First-principles data

clean α-Al₂O₃(0001), surface Al atom (bonded to 3 O, and to O of the adsorbate; 0.2 Å above the adsorbate-free surface's top heavy atom; one of 3 alike) beside intact adsorbed dicobalt hexacarbonyl tert-butylacetylene, surface coverage 0.73 nm⁻² / r2SCAN ΔSCF on r2SCAN+rVV10 geometries (remark: its lab check passed, but had no case like this; a bond of the surface opens) / core-level Al 2p3/2 binding-energy shift (relative to the substrate's own line) 0.19 eV / initial-state part of the Al 2p3/2 shift (relative to the substrate's own line) -0.13 eV / final-state (screening) part of the Al 2p3/2 shift (relative to the substrate's own line) 0.32 eV